1. 4H-SiC, complex formed by C-site Cl and Si-site Sc (Cl_C–Sc_Si), 4H polytype, charge -1, spin 1/2, on the hexagonal site of C and the quasi-cubic site of Si, about C1 symmetry, nucleus: Sc with 3 C at 2.06 to 2.14 Å and 1 Cl at 2.33 Å, part of the defect, 3.7 Å from the atom with the most spin: DD-PBE0 on HSE06 geometries (remark: not checked against measurements) eQV_zz/h at the ⁴⁵Sc nucleus -29.6 MHz